Calculated properties

r²SCAN on r²SCAN+rVV10 geometries run on clean W(110), surface W atom (bonded to 10 W, and to N of the adsorbate; 0.1 Å above the adsorbate-free surface's top heavy atom; one of 2 alike) beside intact adsorbed SiMe2(NMe2)2, adsorbate coverage of 0.88 per nm² (remark: at best metastable, as a reacted form is lower) finished: initial-state Bader charge of W (no core hole) = 0.18 e, Bader charge of W with the core hole (hole charge included) = -0.40 e, CLS_max − CLS_min for W 4f7/2 over like atoms (initial state) = 0.06 eV